* initially bare Al(111), then modified (added Cl: 4.8 per nm²), recoil ejection of Cl from the surface, kick along the outward normal to the Cl atom, which has 1 Cl-Al bond to the surface and is outermost, 0.83 nm² cell at 0 K: DFT (r2SCAN) Cl–Al bond length to the surface before the recoil 2.08 Å, atoms-in-molecules (AIM) charge on the kicked Cl before the impulse -0.79 e, average net atomic charge (Bader) per Al atom bonded to it before the recoil is applied 2.38 e